LDA predicts that substitutional titanium on the platinum site in 1T-platinum ditelluride (11.1% Ti doping) has a DOS near E_F (about ±0.4 eV) of 0.414 states/eV per atom.

PBEsol gives substitutional cesium on the barium site (site 1 of 2) in NaBa3Ru2O9 (space group P-3m1) (sublattice concentration 1/6) a DOS near E_F (about ±0.4 eV) of 0.579 states/eV per atom.

r2SCAN gives As substituting for Si in HfMnSi (space group Pnma) (25% As) a DOS near E_F (about ±0.4 eV) of 0.592 states/eV per atom, a DOS spin polarization near E_F of -21.37 %, a net spin magnetisation per cell of 9.719 Bohr magnetons and a largest local magnetic moment (spin contribution) of 2.784 Bohr magnetons.

r2SCAN predicts that a neutral vacant cobalt site (next to 5 Ga and 3 Mn) in MnCo3Ga2 (space group P-3m1) (calculated in a cell of 36 atoms) has a DOS near E_F (about ±0.4 eV) of 0.635 states/eV per atom, a DOS spin polarization near E_F of 1.50 %, a net spin magnetisation per cell of 31.34 Bohr magnetons and a largest local magnetic moment (spin contribution) of 3.417 Bohr magnetons.

optB88-vdW predicts that a neutral Ta vacancy (next to 4 Mo and 10 Ta) in Ta3Mo (space group P4/nmm) (32-atom cell) has a DOS near E_F (about ±0.4 eV) of 1.119 states/eV per atom.

r²SCAN-L gives neutral zirconium on the palladium site in ZrIrPdAl (space group F-43m) (calculated in a cell of 32 atoms) a DOS near E_F (about ±0.4 eV) of 0.617 states/eV per atom.

HSE06 predicts that a neutral vacant tellurium site (site 1 of 2) in ScInTe2 (space group R3m) (calculated in a cell of 28 atoms) (remark: doubtful: the average over energy may be far from the value at the Fermi level itself, and can even change the other way) has a DOS near E_F (about ±0.4 eV) of 0.103 states/eV per atom.

r²SCAN+rVV10 predicts that HfNbTi2O8 (space group Immm) has a DOS near E_F (about ±0.4 eV) of 0.286 states/eV per atom, a DOS spin polarization near E_F of 62.70 % and a largest local magnetic moment (spin contribution) of 0.296 Bohr magnetons.

optPBE-vdW predicts that Ir4NbSn7 (space group Amm2) (middle pair) has a DOS near E_F (about ±0.4 eV) of 0.403 states/eV per atom.

HSE06 predicts that Si substituting for Al (6-fold site) in Cu2Al3 (space group P-3m1) (1 in 18) has a DOS near E_F (about ±0.4 eV) of 0.223 states/eV per atom.

PBEsol predicts that substitutional cobalt on the nickel site in PtPd4Ni4 (space group I4/mmm) (sublattice concentration 1/12) has a DOS near E_F (about ±0.4 eV) of 1.418 states/eV per atom, a DOS spin polarization near E_F of -53.13 %, a net spin magnetisation per cell of 15.53 Bohr magnetons and a largest local magnetic moment (spin contribution) of 2.075 Bohr magnetons.

optB88-vdW gives Ta16V2N9 (space group Cm) (long dopant–dopant distance) a DOS near E_F (about ±0.4 eV) of 0.425 states/eV per atom.

HISS gives substitutional tungsten on the titanium site in LaTiAlGe2 (space group I-4m2) (sublattice concentration 1/5) a DOS near E_F (about ±0.4 eV) of 0.405 states/eV per atom.

PBEsol gives substitutional selenium on the carbon site (site 2 of 2) in Hf8C3N2 (space group C2/m) (sublattice concentration 1/6) a DOS near E_F (about ±0.4 eV) of 0.442 states/eV per atom.

PBEsol+SOC gives LaPdGa2Al4 (space group P4/mmm) (remark: doubtful) a DOS near E_F (about ±0.4 eV) of 0.225 states/eV per atom.

HSE06 predicts that NbPtAg3Pd (space group Pm) has a DOS near E_F (about ±0.4 eV) of 0.492 states/eV per atom and a formation energy referenced to the Cmmm phases of NbPtPd4 and NbPtAg4 of -23.36 meV/atom.

HSE12s gives TiW3 (space group R-3m) a DOS near E_F (about ±0.4 eV) of 0.641 states/eV per atom.

WC gives Zr substituting for Sc (next to 1 Co and 7 Ir) in Sc3Ir2Co (space group P-3m1) (16.7% Zr) a DOS near E_F (about ±0.4 eV) of 0.436 states/eV per atom, a net spin magnetisation per cell of 1.351 Bohr magnetons and a largest local magnetic moment (spin contribution) of 0.868 Bohr magnetons.

r2SCAN predicts that a neutral vacant indium site (site 3 of 6) in In6GaTe4Se3 (space group Cm) (calculated in a cell of 42 atoms) has a DOS near E_F (about ±0.4 eV) of 0.344 states/eV per atom.

HSE06 gives substitutional vanadium on the niobium site (site 1 of 3) in Nb10Ga6C (space group P-31m) (sublattice concentration 1/30) a DOS near E_F (about ±0.4 eV) of 0.449 states/eV per atom.

HSE12 gives a neutral vacant lead site in La5Pb3Se (space group P6_3/mcm) (calculated in a cell of 36 atoms) a DOS near E_F (about ±0.4 eV) of 0.595 states/eV per atom.

HSE12 gives Y2Au2Zn2Hg (space group C2/m) a DOS near E_F (about ±0.4 eV) of 0.368 states/eV per atom and a formation energy referenced to the C2/m phases of Y2Au2Zn3 and Y2Au2Hg3 of -17.02 meV/atom.

r²SCAN+rVV10 predicts that Fe2Si3 (space group P-3m1) has a DOS near E_F (about ±0.4 eV) of 0.591 states/eV per atom.

HSE06 predicts that substitutional indium on the tin site (site 4 of 8) in AuCuSn2 (space group P3m1) (sublattice concentration 1/24) has a DOS near E_F (about ±0.4 eV) of 0.291 states/eV per atom.

PBEsol predicts that substitutional tungsten on the tantalum site in a sheet of TaMoS2Te2 (sublattice concentration 1/6) has a DOS near E_F (about ±0.4 eV) of 0.606 states/eV per atom.

vdW-DF2 gives substitutional arsenic on the antimony site in Ba2SbTe5 (space group I4mm) (sublattice concentration 1/4) a DOS near E_F (about ±0.4 eV) of 0.335 states/eV per atom.

r2SCAN predicts that Ta3Pt (space group Pm-3n) has a DOS near E_F (about ±0.4 eV) of 0.949 states/eV per atom.

rev-vdW-DF2 predicts that neutral phosphorus on the selenium site (6-fold site) in Zr5P2Se4 (space group C2/m) (calculated in a cell of 33 atoms) has a DOS near E_F (about ±0.4 eV) of 0.380 states/eV per atom.

r²SCAN+D3(BJ) gives a neutral W vacancy in TaWS4 (space group P-6m2) (24-atom cell) a DOS near E_F (about ±0.4 eV) of 0.586 states/eV per atom.

r2SCAN predicts that neutral nitrogen on the carbon site in Zr2NbCN2 (space group I4/mmm) (calculated in a cell of 30 atoms) has a DOS near E_F (about ±0.4 eV) of 0.306 states/eV per atom.

PBEsol gives LuTi15Co16 (space group Fm-3m) a DOS near E_F (about ±0.4 eV) of 1.104 states/eV per atom, a DOS spin polarization near E_F of 9.17 % and a largest local magnetic moment (spin contribution) of 0.747 Bohr magnetons.

HSE06 gives substitutional chlorine on the tellurium site (next to 2 V and 1 Zr) in a sheet of Zr2VS4Te2 (sublattice concentration 1/6) a DOS near E_F (about ±0.4 eV) of 0.119 states/eV per atom, a DOS spin polarization near E_F of 49.42 %, a net spin magnetisation per cell of 4.847 Bohr magnetons and a largest local magnetic moment (spin contribution) of 1.826 Bohr magnetons.